DFT-r2SCAN predicts that Ta3CN2 [Amm2, No. 38] has an electronic DOS in a window of about ±0.2 eV centered on the Fermi energy of 0.208 states/eV per atom. DFT-PBEsol gives IrB4 [R-3m, No. 166] an electronic DOS in a window of about ±0.2 eV centered on the Fermi energy of 0.358 states/eV per atom, a G_VRH of 102.1 GPa, an aggregate Young's modulus Y (VRH) of 272.1 GPa, a single-crystal elastic constant C11 of 297.8 GPa, a single-crystal elastic constant C12 of 188.0 GPa and a single-crystal elastic constant C13 of 239.3 GPa.